{"compound": "TaNbAsSb", "space_group": "Pc", "method": "optB88-vdW", "E_f [eV per atom]": -0.16}
{"compound": "NbFe2", "space_group": "I4/mmm", "method": "DFT-r2SCAN", "E_f [eV per atom]": 0.02, "lab value": "NbFe2 (C14, P63/mmc): formation enthalpy -61.4 kJ/mol"}
{"compound": "Zr2TiSSe5", "space_group": "Cm", "method": "DFT-r2SCAN", "remark": "doubtful: it includes the strain energy of another functional's geometry", "E_f [eV per atom]": -1.51}
{"compound": "VW2N3", "space_group": "P-62c", "method": "DFT-HSE06", "remark": "doubtful: it includes the strain energy of another functional's geometry", "E_f [eV per atom]": -0.55}
{"compound": "CuZnAlSe3", "space_group": "Cm", "method": "DFT-HSE06", "E_f [eV per atom]": -0.82}
{"compound": "ZrVN2", "space_group": "Pmma", "method": "DFT-PBEsol", "E_f [eV per atom]": -1.38}
{"compound": "SnZnSe2", "space_group": "R3m", "method": "vdW-DF2", "E_f [eV per atom]": -0.49}
{"compound": "ordered Ca0.5Sr1.5Zn", "space_group": "P4mm", "method": "DFT-PBEsol", "E_f [eV per atom]": -0.12}